DFT results

* bare Cu(111), surface Cu atom (bonded to 9 Cu, and to Cl of the adsorbate; level with the adsorbate-free surface's top heavy atom; one of 5 alike) beside the adsorbed product of the step WCl5 → WCl4* + Cl*, coverage 1.14 per nm²: r2SCAN ΔSCF on r2SCAN+rVV10 geometries (remark: its lab check passed, but had no case like this; may be in another magnetic state; the product may have lower forms) core-level Cu 2p3/2 binding energy (from the Fermi level, calibrated to one measured line) 932.26 eV, core-level Cu 2p3/2 binding-energy shift (relative to the substrate's own line) -0.54 eV, initial-state part of the Cu 2p3/2 shift (relative to the substrate's own line) -0.36 eV, final-state (screening) part of the Cu 2p3/2 shift (relative to the substrate's own line) -0.18 eV